DFT results

## BaCuInF₇ (barium copper indium fluoride) (space group C2/c)
r²SCAN+U results
average Bader volume of Ba: 23.4 Å3
average Bader volume of Cu: 9.8 Å3
average Bader volume of In: 11.3 Å3
average Bader volume of F: 13.9 Å3

## AgZn2In (space group Cm)
r2SCAN results
average Bader volume of Ag: 19.9 Å3
average Bader volume of Zn: 15.8 Å3
average Bader volume of In: 20.6 Å3

## ZnP₂ (zinc diphosphide) (space group Pna2₁)
r2SCAN results
average Bader volume of Zn: 15.2 Å3
average Bader volume of P: 21.9 Å3

## RbCuSe₄ (rubidium copper selenide) (space group P2₁2₁2₁)
r²SCAN+rVV10 results
average Bader volume of Rb: 26.8 Å3
average Bader volume of Cu: 14.9 Å3
average Bader volume of Se: 29.3 Å3

## Y4Ga2O9 (space group P21/c)
r2SCAN results
average Bader volume of Y: 12.7 Å3
average Bader volume of Ga: 9.5 Å3
average Bader volume of O: 15.4 Å3

## Cs₂KPb₂Cl₇ (cesium potassium lead chloride) (space group I4/mmm)
r²SCAN+rVV10 results
average Bader volume of Cs: 41.5 Å3
average Bader volume of K: 27.4 Å3
average Bader volume of Pb: 22.6 Å3
average Bader volume of Cl: 37.4 Å3

## SrCoZnGe₂ (strontium cobalt zinc germanide) (space group I4̄m2)
r2SCAN results
average Bader volume of Sr: 18.0 Å3
average Bader volume of Co: 15.8 Å3
average Bader volume of Zn: 15.3 Å3
average Bader volume of Ge: 22.8 Å3

## RbBrCl₃ (space group P1)
r²SCAN+rVV10 results
average Bader volume of Rb: 28.4 Å3
average Bader volume of Br: 32.3 Å3
average Bader volume of Cl: 30.9 Å3

## Sc3Cu2 (space group P4/mmm)
r2SCAN results
average Bader volume of Sc: 14.9 Å3
average Bader volume of Cu: 23.5 Å3

## C₁₃H₁₇BrCl₂N₂OPtS (space group P1̄)
r²SCAN+rVV10 results
average Bader volume of Br: 35.7 Å3
average Bader volume of Cl: 31.9 Å3

## Cs₂YGaBr₆ (cesium yttrium gallium bromide) (space group P2₁/c)
r²SCAN+rVV10 results
average Bader volume of Cs: 40.9 Å3
average Bader volume of Y: 14.6 Å3
average Bader volume of Ga: 22.3 Å3
average Bader volume of Br: 42.0 Å3

## Rb₃DySc₂Se₆ (rubidium dysprosium scandium selenide) (space group C2/m)
r²SCAN+rVV10 results
average Bader volume of Rb: 27.4 Å3
average Bader volume of Dy: 16.4 Å3
average Bader volume of Sc: 11.1 Å3
average Bader volume of Se: 36.0 Å3

## BaPd₂Bi₂ intermetallic (space group P2₁/m)
r²SCAN+rVV10 results
average Bader volume of Ba: 27.0 Å3
average Bader volume of Pd: 23.1 Å3
average Bader volume of Bi: 28.4 Å3

## SrAg2Au3 (space group P6/mmm)
r2SCAN results
average Bader volume of Sr: 19.5 Å3
average Bader volume of Ag: 19.1 Å3
average Bader volume of Au: 23.4 Å3

## Ra₂CuPoO₆ (space group I4/mmm)
r²SCAN+U results
average Bader volume of Ra: 24.8 Å3
average Bader volume of Cu: 9.6 Å3
average Bader volume of Po: 11.7 Å3
average Bader volume of O: 13.3 Å3

## AgAu4Zn5 (space group P4/mmm)
r2SCAN results
average Bader volume of Ag: 17.7 Å3
average Bader volume of Au: 20.0 Å3
average Bader volume of Zn: 11.6 Å3

## Sc(H2PO4)3 (space group R3c)
r2SCAN results
average Bader volume of Sc: 8.2 Å3
average Bader volume of H: 1.7 Å3
average Bader volume of P: 2.9 Å3
average Bader volume of O: 18.0 Å3

## Ba₃Pd₃Ga₈ intermetallic (space group Immm)
r2SCAN results
average Bader volume of Ba: 26.8 Å3
average Bader volume of Pd: 22.8 Å3
average Bader volume of Ga: 20.9 Å3

## CuPdO₂ (copper palladium oxide) (space group Pmna)
r²SCAN+U results
average Bader volume of Cu: 10.2 Å3
average Bader volume of Pd: 15.6 Å3
average Bader volume of O: 10.3 Å3

## Ba₇Pt₅ intermetallic (space group C2/m)
r2SCAN results
average Bader volume of Ba: 31.0 Å3
average Bader volume of Pt: 41.8 Å3

## C₁₂H₅N₅O₂S₆ (space group P1̄)
r²SCAN+rVV10 results
average Bader volume of C: 9.7 Å3
average Bader volume of H: 5.4 Å3
average Bader volume of O: 15.9 Å3
average Bader volume of N: 14.6 Å3
average Bader volume of S: 22.7 Å3

## Sc3InC2 (space group P63/mmc)
r2SCAN results
average Bader volume of Sc: 10.9 Å3
average Bader volume of In: 34.3 Å3
average Bader volume of C: 18.2 Å3

## Hf₂IrGe (hafnium iridium germanide) (space group P2₁/m)
r2SCAN results
average Bader volume of Hf: 14.0 Å3
average Bader volume of Ir: 25.6 Å3
average Bader volume of Ge: 21.5 Å3

## YSc₂Cu intermetallic (space group Cmcm)
r2SCAN results
average Bader volume of Y: 21.2 Å3
average Bader volume of Sc: 18.4 Å3
average Bader volume of Cu: 34.6 Å3

## C12H15NO8S (space group P21)
r²SCAN+rVV10 results
average Bader volume of C: 7.0 Å3
average Bader volume of H: 6.6 Å3
average Bader volume of O: 15.8 Å3
average Bader volume of N: 10.8 Å3
average Bader volume of S: 5.5 Å3

## HfNb2Zn6 (space group R-3m)
r2SCAN results
average Bader volume of Hf: 14.8 Å3
average Bader volume of Nb: 16.4 Å3
average Bader volume of Zn: 15.5 Å3

## MnPd₃Cu₃ intermetallic (space group P6₃/m)
r2SCAN results
average Bader volume of Mn: 11.1 Å3
average Bader volume of Pd: 15.8 Å3
average Bader volume of Cu: 12.0 Å3

## Sr₄RhAg₂ intermetallic (space group C2/m)
r2SCAN results
average Bader volume of Sr: 26.3 Å3
average Bader volume of Rh: 51.1 Å3
average Bader volume of Ag: 39.8 Å3

## Sb6O5F8 (space group P1)
r²SCAN+rVV10 results
average Bader volume of Sb: 20.7 Å3
average Bader volume of O: 14.3 Å3
average Bader volume of F: 15.6 Å3

## Ag₂BiSbSe₄ (space group Imma)
r2SCAN results
average Bader volume of Ag: 19.9 Å3
average Bader volume of Bi: 23.5 Å3
average Bader volume of Sb: 22.6 Å3
average Bader volume of Se: 27.3 Å3

## Hf₅ZrZn₄ intermetallic (space group P4/mmm)
r2SCAN results
average Bader volume of Hf: 18.5 Å3
average Bader volume of Zr: 19.4 Å3
average Bader volume of Zn: 19.0 Å3

## FrAg₂AuS₂ (francium silver gold sulfide) (space group C2/m)
r²SCAN+rVV10 results
average Bader volume of Fr: 41.0 Å3
average Bader volume of Ag: 25.0 Å3
average Bader volume of Au: 29.4 Å3
average Bader volume of S: 27.1 Å3